First-principles data

Task: estimate the transition-state theory on optB88-vdW//r²SCAN+rVV10 (no better than guessing on published processes) result for the initial uptake of MoOCl4 with no inhibitor on bare Mo(110) versus α-cristobalite SiO2(101) with 4.9 Cl per nm² (precursor supplied at 10 Pa) (remark: r2SCAN+rVV10 missed its lab check on sticking probabilities; first steps on ideal surfaces, not a film's selectivity; the limits are for a further step that takes 1 s or no time; this approach missed its lab check on selectivity; uptake on Mo(110) may be too high).
Answer: lower limit of log10 of the uptake rate on Mo(110) over that on chlorinated cristobalite (250 °C) 13.6, lower limit of log10 of the uptake rate on Mo(110) over that on chlorinated cristobalite (400 °C) 11.7, lower limit of log10 of the uptake rate on Mo(110) over that on chlorinated cristobalite (550 °C) 10.5, upper limit of log10 of the uptake rate on Mo(110) over that on chlorinated cristobalite (250 °C) 15.0, upper limit of log10 of the uptake rate on Mo(110) over that on chlorinated cristobalite (400 °C) 15.5 and upper limit of log10 of the uptake rate on Mo(110) over that on chlorinated cristobalite (550 °C) 15.8